Computed values

DFT-PBEsol run on isolated nickel adatom on a two-layer pseudomorphic nickel film on the (0001) surface of ruthenium (remark: it's partly embedded in the top layer; the added element's arrangement is assumed) finished: closest Ni separation at the energetically most favourable adsorption site = 2.22 angstrom, adsorption height at the most stable site, measured from the clean surface's topmost atom = 0.64 angstrom, Bader charge at the lowest-energy site = -0.03 e, absolute Hirshfeld spin moment of the adatom at its most stable site = 0.78 Bohr magnetons